Simulation summary

According to LDA on PBEsol geometries, iridium atoms randomly occupying tantalum lattice sites in Ta (space group Im-3m) (concentration of 12.0 per 100 host sites) has a density of states at the Fermi level of 0.85 states/(eV atom).

At the RPBE on rescaled r²SCAN geometries level, a suspended (110)-oriented film, 1.49 nm in thickness, of AuAl2 (space group Fm-3m) (7-layer slab) shows a density of states at the Fermi level of 0.367 states/(eV atom).

According to DFT-r2SCAN, a suspended (101)-oriented film, 0.83 nm in thickness, of IrSi (space group Pnma) (12 atomic planes, both surfaces ending in Ir 0.21 Å above the adjacent Si plane as cut) (remark: magnetic here, unlike the bulk, perhaps spuriously; functionals differ widely on its moments) has a density of states at the Fermi level of 0.427 states/(eV atom).

At the LDA on PBEsol geometries level, copper atoms randomly occupying rhodium lattice sites in Rh (space group Fm-3m) (concentration of 2.9 per 100 host sites) shows a density of states at the Fermi level of 1.2 states/(eV atom).